Computed values

formula  system  theory  remark  result
Ge(OH)F$_{2}$-OSiH$_{3}$ + F⁻(aq) (Ge–O cleavage, SiGe oxide cluster model)  3 extra explicit H2O, [etchant] = 1 M, associative pathway  LC-ωPBE-D3(BJ)/SMD//B3LYP-D4  this method missed its lab check  Gibbs free energy barrier at 25 °C (largest rise from the reactants or any preceding minimum) 38.1 kJ mol⁻¹; log10 of the Eyring rate constant per bond (s⁻¹) at 25 °C and 1 M etchant 6.1
aqueous oxidation of the Si-H bond of Si(OH)-H on an edge of a ten-atom cage cut from silicon and capped with H, as on a (100) face (a cluster model of silicon) by peracetic acid with HF  stepwise oxidation by 1 molar preassociated etchant with 3 added explicit waters  ωB97M-V/SMD//B3LYP-D4  this method missed its lab check  Gibbs free energy barrier at 25 °C (largest rise from the reactants or any preceding minimum) 100.2 kJ mol⁻¹; log10 of the pseudo-first-order Eyring rate constant per bond in s⁻¹ at 25 °C and 1 mol/L preassociated etchant -4.8
reaction in water in which HO$_{2}$⁻ retains its O–O bond while cleaving the Si–O bond of a Si(OSiH$_{3}$)$_{2}$(OH)-OH cluster used to model SiO$_{2}$  plus 3 explicit H2O, etchant conc. 1 M, proceeding associatively on a path other than the lowest found  ωB97M-V/C-PCM//B3LYP-D4  this method missed its lab check  Gibbs free energy barrier at 25 °C (largest rise from the reactants or any preceding minimum) 70.9 kJ mol⁻¹
the aqueous oxidation of the Si-H bond of SiH2(GeH3)-H (a cluster model of SiGe) by H2O2 with HF  3 further explicit waters, etchant at 1 mol/L, its parts already together, multistep oxidation  ωB97M-V/C-PCM//B3LYP-D4  this method missed its lab check  Gibbs free energy barrier at 25 °C (largest rise from the reactants or any preceding minimum) 142.9 kJ mol⁻¹; log10 of the pseudo-first-order Eyring rate constant per bond in s⁻¹ at 25 °C and 1 mol/L preassociated etchant -12.2
the aqueous cleavage of the W-N bond of WO2(OH)-NHWO2OH (a cluster model of the oxidised surface of a nitride of W) by HF with H3O⁺  3 further explicit waters, etchant at 1 mol/L, its parts already together, an alternative to the lowest path found, a path on which the metal first binds the new group  ωB97M-V/C-PCM//B3LYP-D4  this method missed its lab check; the metal has fewer neighbors than in many solids, so may react far more easily than its film; the metal may hold too few waters; ωB97M-V's barriers on metals are below measured ones; forms with a further bridge, which can be much lower, were left out  Gibbs free energy barrier at 25 °C (largest rise from the reactants or any preceding minimum) 23.3 kJ mol⁻¹
Si–O bond cleavage in the titanium silicate cluster model SiF$_{3}$–OTi(OH)$_{3}$ by F⁻ in aqueous solution  plus 3 explicit H2O, etchant conc. 1 M, proceeding associatively on a path other than the lowest found  PBE0-D3(BJ)/SMD//B3LYP-D4  this method missed its lab check; the metal has fewer neighbors than in many solids, so may react far more easily than its film; the metal may hold too few waters; forms with a further bridge, which can be much lower, were left out  Gibbs free energy barrier at 25 °C (largest rise from the reactants or any preceding minimum) 58.4 kJ mol⁻¹
aqueous reaction in which HO$_{2}$⁻, keeping its O-O bond, cleaves the Ti-N bond of TiF$_{3}$-NH$_{2}$, modelling the oxidized surface of a nitride of Ti  3 additional explicit water molecules, 1 M etchant, pathway in which the metal first binds the incoming group  PBE0-D3(BJ)/SMD//B3LYP-D4  this method missed its lab check; the metal has fewer neighbors than in many solids, so may react far more easily than its film; the metal may hold too few waters; ωB97M-V's barriers on metals are below measured ones  Gibbs free energy barrier at 25 °C (largest rise from the reactants or any preceding minimum) 36.7 kJ mol⁻¹; log10 of the Eyring rate constant per bond (s⁻¹) at 25 °C and 1 M etchant 6.4
Si-O bond breaking by HF$_{2}$⁻(aq) in SiO$_{2}$ modeled as a SiF$_{3}$-OSiH$_{3}$ cluster  with 1 more explicit water and 1 M etchant, adduct-forming associative path  r²SCAN-D4/SMD//B3LYP-D4  this method missed its lab check; with so few waters the barrier may be far off  Gibbs free energy barrier at 25 °C (largest rise from the reactants or any preceding minimum) 26.2 kJ mol⁻¹; log10 of the Eyring rate constant per bond (s⁻¹) at 25 °C and 1 M etchant 8.2
the aqueous oxidation of the Si-C bond of Si(OH)2F-CH3 (a cluster model of a low-k organosilicate) by H2O2  3 further explicit waters, etchant at 1 mol/L, an alternative to the lowest path found, multistep oxidation  ωB97M-V/C-PCM//B3LYP-D4  this method missed its lab check; probably too high, as this functional overestimates saddles with a long O-O bond  Gibbs free energy barrier at 25 °C (largest rise from the reactants or any preceding minimum) 163.2 kJ mol⁻¹
NH$_{3}$-mediated In–O bond scission in the In$_{2}$O$_{3}$ model cluster In(OH)$_{2}$(H$_{2}$O)-OIn(OH)$_{2}$(H$_{2}$O) in water  3 additional explicit water molecules, 1 M etchant, alternative to the lowest pathway found, incoming group binds to the metal first  ωB97M-V/SMD//B3LYP-D4  this method missed its lab check; the metal has fewer neighbors than in many solids, so may react far more easily than its film; the metal may hold too few waters; ωB97M-V's barriers on metals are below measured ones; forms with a further bridge, which can be much lower, were left out  Gibbs free energy barrier at 25 °C (largest rise from the reactants or any preceding minimum) 49.8 kJ mol⁻¹
aqueous etch step in which HF$_{2}$⁻ breaks the Si-N bond of SiF$_{2}$-NH in silicon nitride modeled as the ring cluster SiF$_{2}$NH(SiH$_{2}$NH)  plus 3 explicit H2O, etchant conc. 1 M, proceeding associatively on a path other than the lowest found  ωB97M-V/C-PCM//B3LYP-D4  this method missed its lab check; ωB97M-V's Si-N barriers are far below those from measured etch rates  Gibbs free energy barrier at 25 °C (largest rise from the reactants or any preceding minimum) 31.7 kJ mol⁻¹
aqueous-phase H$_{2}$SO$_{5}$ oxidation of the SiH(OH)$_{2}$-SiH$_{3}$ cluster model of Si at its Si-Si bond  1 mol dm⁻³ preassociated etchant, 3 further water molecules treated explicitly, oxidation in one elementary step  ωB97M-V/SMD//B3LYP-D4  this method missed its lab check  Gibbs free energy barrier at 25 °C (largest rise from the reactants or any preceding minimum) 80.8 kJ mol⁻¹; log10 of the pseudo-first-order Eyring rate constant per bond in s⁻¹ at 25 °C and 1 mol/L preassociated etchant -1.4
the aqueous oxidation of the Ge-Si bond of GeH(OH)2-SiH3 (a cluster model of SiGe) by H2O2 with HF  3 further explicit waters, etchant at 1 mol/L, its parts already together, multistep oxidation  LC-ωPBE-D3(BJ)/SMD//B3LYP-D4  this method missed its lab check; B3LYP-D4 and ωB97M-V disagree, so the saddle may be misplaced; ωB97M-V's barriers for Ge and SiGe are far above those from measured etch rates  Gibbs free energy barrier at 25 °C (largest rise from the reactants or any preceding minimum) 114.1 kJ mol⁻¹; log10 of the pseudo-first-order Eyring rate constant per bond in s⁻¹ at 25 °C and 1 mol/L preassociated etchant -7.2
the aqueous oxidation of the Si-H bond of SiH-H on an edge of a ten-atom cage cut from silicon and capped with H, as on a (100) face (a cluster model of silicon) by H2SO5  3 further explicit waters, etchant at 1 mol/L, its parts already together, one-step oxidation  LC-ωPBE-D3(BJ)/SMD//B3LYP-D4  this method missed its lab check; B3LYP-D4 and ωB97M-V disagree, so the saddle may be misplaced  Gibbs free energy barrier at 25 °C (largest rise from the reactants or any preceding minimum) 153.8 kJ mol⁻¹; log10 of the pseudo-first-order Eyring rate constant per bond in s⁻¹ at 25 °C and 1 mol/L preassociated etchant -14.2
the aqueous cleavage of the Si-Ge bond of SiH2(OH)-Ge(SiH3)3 (a cluster model of SiGe) by HF2⁻  3 further explicit waters, etchant at 1 mol/L, associative path  ωB97M-V/SMD//B3LYP-D4  this method missed its lab check; rough, as its top isn't a saddle; ωB97M-V's barriers for Ge and SiGe are far above those from measured etch rates  Gibbs free energy barrier at 25 °C (largest rise from the reactants or any preceding minimum) 35.4 kJ mol⁻¹; log10 of the Eyring rate constant per bond (s⁻¹) at 25 °C and 1 M etchant 6.6; per-bond log_10(k$_{TST}$/L mol⁻¹ s⁻¹) at 25 °C in the dilute limit 6.6
the aqueous cleavage of the Hf-N bond of HfF3-NH2 (a cluster model of the oxidised surface of a nitride of Hf) by HF with H3O⁺  3 further explicit waters, etchant at 1 mol/L, its parts already together, a path on which the metal first binds the new group  LC-ωPBE-D3(BJ)/SMD//B3LYP-D4  this method missed its lab check; the metal has fewer neighbors than in many solids, so may react far more easily than its film; the metal may hold too few waters; ωB97M-V's barriers on metals are below measured ones  Gibbs free energy barrier at 25 °C (largest rise from the reactants or any preceding minimum) 52.4 kJ mol⁻¹; log10 of the pseudo-first-order Eyring rate constant per bond in s⁻¹ at 25 °C and 1 mol/L preassociated etchant 3.6
aqueous-phase reaction of HF and H$_{3}$O⁺ with the Si cluster model SiH$_{2}$F-SiH$_{3}$ that breaks the Si–Si bond  extra explicit H2O: 3, etchant: 1 M and preassociated, path: direct, adduct-free, not the lowest found  r²SCAN-D4/SMD//B3LYP-D4  this method missed its lab check  Gibbs free energy barrier at 25 °C (largest rise from the reactants or any preceding minimum) 115.1 kJ mol⁻¹
the aqueous cleavage of the Ta-O bond of TaO(OH)2-OTaO(OH)2 (a cluster model of Ta2O5) by water  6 further explicit waters, in pure water, hydrolysis  LC-ωPBE-D3(BJ)/SMD//B3LYP-D4  this method missed its lab check; the metal has fewer neighbors than in many solids, so may react far more easily than its film; the metal may hold too few waters; ωB97M-V's barriers on metals are below measured ones; forms with a further bridge, which can be much lower, were left out  Gibbs free energy barrier at 25 °C (largest rise from the reactants or any preceding minimum) 66.0 kJ mol⁻¹; lg(k/s⁻¹) per bond from Eyring theory in pure H2O at 25 °C 1.2
Hf–O bond cleavage by H$_{3}$PO$_{4}$ in the hafnium silicate cluster model HfF$_{3}$-OSi(OH)$_{3}$ in aqueous solution  3 additional explicit water molecules, 1 M etchant, pathway in which the metal first binds the incoming group  LC-ωPBE-D3(BJ)/SMD//B3LYP-D4  this method missed its lab check; the metal has fewer neighbors than in many solids, so may react far more easily than its film; the metal may hold too few waters; ωB97M-V's barriers on metals are below measured ones; forms with a further bridge, which can be much lower, were left out  Gibbs free energy barrier at 25 °C (largest rise from the reactants or any preceding minimum) 42.0 kJ mol⁻¹; log10 of the Eyring rate constant per bond (s⁻¹) at 25 °C and 1 M etchant 5.4
HF-mediated Si–O bond scission in the SiO$_{2}$ model cluster Si(OH)$_{2}$F-OSi(OH)$_{3}$ in water  1 further explicit water, etchant at 1 M, a competing associative pathway, the lowest found being a different one  PBE0-D3(BJ)/SMD//B3LYP-D4  this method missed its lab check  Gibbs free energy barrier at 25 °C (largest rise from the reactants or any preceding minimum) 59.0 kJ mol⁻¹
HF$_{2}$⁻-induced Si-Si cleavage of Si(OSiH$_{3}$)(SiH$_{3}$)$_{2}$-SiH$_{3}$ in water (a cluster model of the Si side of the Si/native oxide interface)  plus 3 explicit H2O, etchant conc. 1 M, proceeding associatively on a path other than the lowest found  PBE0-D3(BJ)/SMD//B3LYP-D4  this method missed its lab check  Gibbs free energy barrier at 25 °C (largest rise from the reactants or any preceding minimum) 91.7 kJ mol⁻¹
oxidation of Si(OSiH$_{3}$)$_{2}$(SiH$_{3}$)-H at its Si-H bond by H$_{2}$SO$_{5}$ in aqueous solution (Si native oxide cluster model)  3 explicit H2O added, c(etchant) = 1 mol/L, etchant parts already associated, alternative path other than the lowest, one-step oxidation  ωB97M-V/SMD//B3LYP-D4  this method missed its lab check  Gibbs free energy barrier at 25 °C (largest rise from the reactants or any preceding minimum) 130.4 kJ mol⁻¹
Ge(OH)$_{3}$-OSiH$_{3}$ + OH⁻ reaction (aqueous, Ge-O cleavage, SiGe oxide cluster model)  without additional explicit water molecules, etchant 1 mol L⁻¹, associative route  DLPNO-CCSD(T)/CBS//B3LYP-D4 plus ωB97M-V/SMD solvation  this method missed its lab check; with so few waters the barrier may be far off  Gibbs free energy barrier at 25 °C (largest rise from the reactants or any preceding minimum) 50.2 kJ mol⁻¹; log10 of the Eyring rate constant per bond (s⁻¹) at 25 °C and 1 M etchant 4.0
the aqueous cleavage of the Si-N bond of Si(CH3)2(NH2)-NHSiH3 (a cluster model of SiCN) by F⁻ with NH4⁺  3 further explicit waters, etchant at 1 mol/L, its parts already together, associative path  ωB97M-V/C-PCM//B3LYP-D4  this method missed its lab check; ωB97M-V's Si-N barriers are far below those from measured etch rates  Gibbs free energy barrier at 25 °C (largest rise from the reactants or any preceding minimum) 76.8 kJ mol⁻¹; log10 of the pseudo-first-order Eyring rate constant per bond in s⁻¹ at 25 °C and 1 mol/L preassociated etchant -0.7